Simulation summary

[PBEsol] orthorhombic Ba₃NbO₅ (#71): density = 6.313 g/cm³, mean distance to the nearest neighbour = 2.267 Å, lattice constant a = 4.026 Å, lattice constant b = 6.084 Å, lattice constant c = 12.56 Å, mean distance from the Nb site to its 6 nearest neighbours = 2.020 Å
[r²SCAN] Cu3AsSeS3 (Aem2): density = 4.844 g/cm³, mean distance to the nearest neighbour = 2.278 Å, lattice constant a = 7.578 Å, lattice constant b = 7.503 Å, lattice constant c = 10.63 Å